Calculations on NaCd2InS4 (Amm2) with SevenNet-l3i5 (machine-learned potential) yield a total-energy difference E − E(ordered I-42m) of 67.61 meV per atom. With LDA, we obtain for Cd4AsSe2I (Aem2) (remark: doubtful: it includes the strain energy of another functional's geometry) a total-energy difference E − E(ordered I-42m) of 2.838 meV per atom. With BEEF-vdW, we obtain for Cu2HgSnTe4 (C2) a total-energy difference E − E(ordered I-42m) of 3.355 meV per atom. With WC, we obtain for AgZn2GaO4 (Aem2) (remark: doubtful: it includes the strain energy of another functional's geometry) a total-energy difference E − E(ordered I-42m) of 31.56 meV per atom. With optB86b-vdW, we obtain for Rb2CsNbO4 (Aem2) (remark: doubtful: it includes the strain energy of another functional's geometry) a total-energy difference E − E(ordered I-42m) of 17.33 meV per atom. With M06-SX, we obtain for ordered HgSe0.5Te0.5 (I212121) (remark: doubtful: it includes the strain energy of another functional's geometry) a total-energy difference E − E(ordered I-42m) of -1.898 meV per atom. With HSE06, we obtain for Cu2ZnGeTe4 (Ama2) (remark: doubtful: it includes the strain energy of another functional's geometry) a total-energy difference E − E(ordered I-42m) of 2.738 meV per atom. With PET-OMAD-S (machine-learned potential), we obtain for LiNaAl2Se4 (Amm2) a total-energy difference E − E(ordered I-42m) of 7.276 meV per atom. Calculations on AuCu2GaS4 (C2) with PET-OMAD-S (machine-learned potential) yield a total-energy difference E − E(ordered I-42m) of -6.915 meV per atom. Calculations on Cu2ZnGaTe4 (C2) with MACE-MPA-0 (machine-learned potential) yield a total-energy difference E − E(ordered I-42m) of -1.461 meV per atom. Calculations on MgGa2SnN4 (Amm2) with r2SCANh (remark: doubtful: it includes the strain energy of another functional's geometry) yield a total-energy difference E − E(ordered I-42m) of 66.54 meV per atom. With r²SCAN, we obtain for AgCd2GaO4 (C2) a total-energy difference E − E(ordered I-42m) of 22.06 meV per atom. Calculations on MgGa2SiAs4 (Aem2) with r²SCAN yield a total-energy difference E − E(ordered I-42m) of 24.85 meV per atom. With BEEF-vdW, we obtain for Zn2CrS4 (Ama2) (remark: doubtful: it includes the strain energy of another functional's geometry) a total-energy difference E − E(ordered I-42m) of 122.3 meV per atom. Calculations on YLu3Cu4C4 (Amm2) with SevenNet-l3i5 (machine-learned potential) yield a total-energy difference E − E(ordered I-42m) of 0.086 meV per atom. Calculations on BeZnPb2As4 (P1) with PBEsol yield a total-energy difference E − E(ordered I-42m) of 13.17 meV per atom. With HSE06, we obtain for Rb2CdPbTe4 (P42/mcm) (remark: doubtful: it includes the strain energy of another functional's geometry) a total-energy difference E − E(ordered I-42m) of 69.01 meV per atom. Calculations on LiCuAg2Cl4 (Pmm2) with MS-PBEl (remark: doubtful: it includes the strain energy of another functional's geometry) yield a total-energy difference E − E(ordered I-42m) of 0.009 meV per atom. Calculations on CuZn2AlTe4 (Aem2) with r2SCAN0 (remark: doubtful: it includes the strain energy of another functional's geometry) yield a total-energy difference E − E(ordered I-42m) of 12.08 meV per atom. Calculations on FrRb2TaTe4 (I-42m) (I222-ordered) with PBEsol yield a total-energy difference E − E(ordered I-42m) of 0.001 meV per atom. With SCAN+rVV10, we obtain for Cu3SbSe4 (Pc) (remark: doubtful: it includes the strain energy of another functional's geometry) a total-energy difference E − E(ordered I-42m) of 57.81 meV per atom. With LDA, we obtain for CuGa2Te4 (Ama2) (remark: doubtful: it includes the strain energy of another functional's geometry) a total-energy difference E − E(ordered I-42m) of -1.063 meV per atom. Calculations on CdHg2ZnS4 (Ama2) with HSE06 yield a total-energy difference E − E(ordered I-42m) of 13.56 meV per atom. With PET-OMat-S (machine-learned potential), we obtain for Sn4SbAs2 (C2) a total-energy difference E − E(ordered I-42m) of 16.41 meV per atom.